Simulation summary

LDA predicts that rucklidgeite (PbBi2Te4) [R-3m] (remark: without LO-TO splitting) has a highest optical phonon frequency at Γ of 141 cm-1.
PET-OMAD-S (machine-learned potential) predicts that Ir$_4$NiSi$_2$ [R$\bar{3}$m] ((0001) in-plane biaxial strain of +4.5%, no out-of-plane cell relaxation) (remark: without LO-TO splitting) has a highest optical phonon frequency at Γ of 339 cm-1.
r2SCAN gives Zn2CdHgS3Se [Amm2] (+0.75% biaxial strain in the (100) plane) (remark: without LO-TO splitting) a highest optical phonon frequency at Γ of 296 cm-1.
r2SCAN gives orthorhombic perovskite LaScO$_3$ ((001) in-plane biaxial strain of +1.6%, no out-of-plane cell relaxation) (remark: without LO-TO splitting) a highest optical phonon frequency at Γ of 637 cm-1.
PET-MAD-S 1.6 (machine-learned potential) gives CsZnSb [P-6m2] (remark: without LO-TO splitting) a highest optical phonon frequency at Γ of 197 cm-1.
SevenNet-l3i5 (machine-learned potential) gives Sc6O [P-31m] (-4.5% uniaxial strain along [0001]) (remark: without LO-TO splitting) a highest optical phonon frequency at Γ of 440 cm-1.
MACE-MPA-0 (machine-learned potential) gives Sc$_4$AgZn [P4/mmm] (remark: without LO-TO splitting) a highest optical phonon frequency at Γ of 170 cm-1.
PET-MAD-S 1.6 (machine-learned potential) predicts that CsK2BiF6 [R3] (remark: without LO-TO splitting) has a highest optical phonon frequency at Γ of 415 cm-1.
PBEsol predicts that BeCd$_4$Se$_3$Te$_2$ [Imm2] (remark: without LO-TO splitting) has a highest optical phonon frequency at Γ of 435 cm-1.
PBEsol gives GaAl$_2$Sb$_3$ [C222] (remark: without LO-TO splitting) a highest optical phonon frequency at Γ of 328 cm-1.
PET-OMat-S (machine-learned potential) predicts that ordered PbCdS$_{1.5}$Te$_{0.5}$ [R3m] (remark: without LO-TO splitting) has a highest optical phonon frequency at Γ of 259 cm-1.
EAM (force field) gives Ti$_5$MoCo$_4$ [P4/mmm] (-1.5% equibiaxial strain in (110)) (remark: without LO-TO splitting) a highest optical phonon frequency at Γ of 294 cm-1.
PET-MAD-S 1.6 (machine-learned potential) gives ordered Cu$_2$ZrSe$_{1.5}$S$_{1.5}$ [Cm] (-1.5% equibiaxial strain in (001)) (remark: without LO-TO splitting) a highest optical phonon frequency at Γ of 361 cm-1.
r2SCAN gives InGaO$_3$ [R3c] (+1.5% equibiaxial strain in (0001)) (remark: without LO-TO splitting) a highest optical phonon frequency at Γ of 637 cm-1.
PBEsol predicts that ordered CdS$_{0.4}$Se$_{0.6}$ [Imm2] (remark: without LO-TO splitting) has a highest optical phonon frequency at Γ of 285 cm-1.
PBEsol predicts that In$_4$GaAs$_2$Bi$_3$ [R3m] (remark: without LO-TO splitting) has a highest optical phonon frequency at Γ of 200 cm-1.
PBEsol gives ordered HfSi$_{0.5}$Ge$_{0.5}$O$_4$ [C222] (remark: without LO-TO splitting) a highest optical phonon frequency at Γ of 867 cm-1.
HSE06 gives PtNiAgAl$_3$ [P4mm] (with the lattice vectors of PtNiCuAl$_3$) (remark: without LO-TO splitting) a highest optical phonon frequency at Γ of 433 cm-1.
PBEsol gives Lu2AsBi [R-3m] (on the lattice of La2AsBi) (remark: without LO-TO splitting) a highest optical phonon frequency at Γ of 115 cm-1.
PBEsol gives InBiSe4 [P2/c] (remark: without LO-TO splitting) a highest optical phonon frequency at Γ of 255 cm-1.
SG4 predicts that CdSb$_2$ [I4$_1$22] (remark: without LO-TO splitting) has a highest optical phonon frequency at Γ of 173 cm-1.
r2SCAN predicts that CuHg$_2$GaSe$_4$ [I$\bar{4}$] (shear strain of +1.5% between the [110] and [001] directions) (remark: without LO-TO splitting) has a highest optical phonon frequency at Γ of 239 cm-1.
HSE06 predicts that Pt2CuAl3 [P-3m1] (remark: without LO-TO splitting) has a highest optical phonon frequency at Γ of 301 cm-1.
HSE06 predicts that HfVW$_2$ [Cmmm] (remark: without LO-TO splitting) has a highest optical phonon frequency at Γ of 253 cm-1.